Calculated properties

At the r2SCAN+U level, CaVO2 in R-3m shows a largest atomic magnetic moment of 2.20 Bohr magnetons, a J_s of 0.00 T and an energy of the lowest non-ferromagnetic order relative to the ferromagnetic state of -129 meV per magnetic atom.